## Ba3AlF9 (space group Pnma), interstitial Ba
r2SCAN with HSE06 band edges results
remark: further charges may be stable
0–0 transition energy for hole capture starting from charge state +1: 7.30 eV
d_FC (hole capture, initial charge state +1): 1.34 eV
mean phonon energy of the q → q + 1 hole-capture transition with q = +1: 38 meV
lower-bound estimate of the Huang–Rhys parameter S for hole trapping in charge state +1: 34.9
classical energy barrier for hole capture by multiphonon emission at charge +1: 6.62 eV
luminescence peak if a centre of charge +1 captures a hole radiatively: 5.96 eV